First-principles data

When the reaction O-H* + HfCpCl3 → O-Hf(C5H5)Cl2* + HCl (HfCpCl3 = trichloro(cyclopentadienyl)hafnium) on methylated a-SiO2 representing SiOCH, with surface densities of 2.8 nm⁻² for Si-CH3 and 1.4 nm⁻² for OH (1.45 nm² cell) is calculated with r2SCAN+rVV10 (remark: one patch of a glass that a learned potential made; the slab may have a lower form), the Bader charge of the reacting O atom at the transition state is -1.49 e, the Bader charge of the reacting H atom at the transition state is 0.49 e, the Bader charge of the reacting Hf atom at the transition state is 2.41 e and the Bader charge of the reacting Cl atom at the transition state is -0.56 e.